trigonal GaInScN₃ (P3m1), neutral gallium vacancy (VGa) (site 1 of 2), 36-atom cell / r2SCAN-L / total magnetic moment per cell: 3 Bohr magnetons / maximum spin magnetic moment on a single atom: 0.541 Bohr magnetons
monoclinic HgNaSe (C2/m), (010) facet, 8.0 Å film / HSE06 / surface energy σ: 0.2 J/m^2